{"formula": "YScN₂(110) surface", "sg": "P4/mmm, tetragonal", "case": "d_slab = 7.0 Å", "xc": "r²SCAN", "electron affinity [eV]": 2.73}
{"formula": "antifluorite magnesium germanide(111) surface", "sg": "Fm3̄m, cubic", "case": "d_slab = 3.7 Å", "xc": "r²SCAN", "electron affinity [eV]": 2.54}
{"formula": "Cs2BrCl", "sg": "R-3m", "case": "(11-20) surface, 7.5 Å film", "xc": "HSE06@PBE", "electron affinity [eV]": 1.26}
{"formula": "InGa₂AlP₄(010) surface", "sg": "Cm, monoclinic", "case": "d_slab = 3.9 Å", "xc": "GGA-PBEsol", "electron affinity [eV]": 3.84}
{"formula": "wurtzite indium antimonide(101̄0) surface", "case": "d_slab = 11.9 Å", "xc": "GGA-PBEsol", "electron affinity [eV]": 3.99, "observed": "InSb (cubic, F-43m): electron affinity = 4.59 eV"}
{"formula": "CdZnSeTe", "sg": "R3m", "case": "(11-20) surface, 6.6 Å film", "xc": "GGA-PBE", "electron affinity [eV]": 3.94}
{"formula": "MoSeTe", "sg": "P3̄m1, trigonal", "case": "atomically thin sheet, 1-layer", "xc": "HSE06@PBE", "remark": "doubtful", "electron affinity [eV]": 3.05}
{"formula": "cesium hexafluoroantimonate(112̄0) surface", "sg": "R3̄, rhombohedral", "case": "d_slab = 3.8 Å", "xc": "r²SCAN+D3(BJ)", "electron affinity [eV]": 3.31}